First-principles data

crystal  theory  remark  hole barrier from the film into the substrate [eV]  electron barrier from the substrate into the film [eV]
BaMg2Sb2 (0001) on cubic HfO2 (111)  r2SCAN+rVV10 with HSE06 band edges  -  4.30  0.0359
Ba2ZrS4 (001) on AlAs (100)  r2SCAN+rVV10 with HSE06 band edges  -  -1.67  -2.29
MgO (100) on ZrCl2 (0001)  r2SCAN+rVV10 with HSE06 band edges  -  -1.59  3.73
cubic GaN (110) on Li2S (110)  r2SCAN+rVV10 with HSE06 band edges  -  0.0907  -1.23
Y3Al5O12 (110) on CuGaSe2 (101)  r2SCAN+rVV10 with HSE06 band edges  -  -3.01  1.87
rhombohedral InSe (0001) on Nd2O2Te (101)  r2SCAN+rVV10 with HSE06 band edges  4f levels left out  -1.65  -2.70
F-43m HoNiSb(110) on F-43m CuCl(110)  r2SCAN+rVV10 with HSE06 band edges  4f levels left out  1.15  -0.803
AgGaTe2 (110) on BiCuS2 (100)  r2SCAN+rVV10 with HSE06 band edges  -  0.0237  -0.120
I4/mcm SrS2(112) on Fm-3m CrN(100)  r2SCAN+rVV10 with HSE06 band edges  -  -0.220  0.537
MgF2 (100) on CuPN2 (101)  r2SCAN+rVV10 with HSE06 band edges  -  -4.69  1.65
AlInN2 (010) [wurtzite (10-10)] on BP (111)B  r2SCAN+rVV10 with HSE06 band edges  -  -1.22  -0.660
MgSe (100) on SrTiO3 (100)  r2SCAN+rVV10 with HSE06 band edges  -  2.44  1.64
cubic ZnS (110) on YCuS2 (100)  r2SCAN+rVV10 with HSE06 band edges  -  -0.570  0.182
hexagonal Si3N4 (10-10) on LaTaO4 (100)  r2SCAN+rVV10 with HSE06 band edges  -  3.01  3.80
Ge2As2Te5 (0001) on InSe (0001) [P63/mmc]  r2SCAN+rVV10 with HSE06 band edges  -  0.909  0.239
PbTi3O7 (101) on CdCl2 (0001), fit 2  r2SCAN+rVV10 with HSE06 band edges  -  1.37  -0.204